First-principles data

crystal, symmetry, case, method, conduction band minimum below the vacuum level [eV]
fibrous red P, P-1, "(001) surface, ending in P over 3 P, from the bulk band edges", HSE06 hybrid DFT, 3.69
SnVO5P(001) surface, P-1, "half a layer of SnO termination above SnO, from the bulk band edges", HSE06 hybrid DFT, 2.71
Zn2MgF6(110) surface, P4_2/mnm, "3 F termination above Mg2Zn4F6, from the bulk band edges", HSE06 hybrid DFT, 3.55
V3Ga2MgO8(100) surface, C2/m, "Ga termination above MgVO4, from the bulk band edges", r2SCAN meta-GGA, 3.85